DFT results

amorphous mixed oxide of indium, gallium and zinc in the atomic proportions 2:1:3, O atom (bonded to 1 In and 3 Zn; 3.05 Å from the defect) at an O vacancy (charge +2; the missing O was bonded to 2 In and 2 Zn; nearest metals Zn at 2.1 Å, In at 2.3 Å, In at 2.3 Å, Zn at 2.4 Å and Zn at 3.5 Å) by LAK on r2SCAN geometries (remark: such values missed their lab check; a learned potential made the glass) -> C_Q (e²qQ/h) of ¹⁷O -2.29 MHz
amorphous indium-zinc oxide (1:3 In:Zn), O atom (of a hydroxyl; neighbours Zn at 1.94 Å (which has 4 O), Zn at 2.14 Å (5 O), In at 2.45 Å (4 O); H at 0.977 Å; 0.98 Å from the defect) at interstitial H (charge -1; as a hydroxyl; nearest metals Zn at 2.4 Å, Zn at 2.9 Å, In at 2.9 Å, Zn at 2.9 Å and In at 3.0 Å) by LAK on r2SCAN geometries (remark: such values missed their lab check; a learned potential made the glass; it may ionize in a larger cell; metals trap two of the electrons, and in HSE06 such forms are almost never as stable as charge +1; includes a lasting rearrangement of the glass) -> C_Q (e²qQ/h) of ¹⁷O -6.04 MHz, electric-field-gradient (EFG) asymmetry η 0.29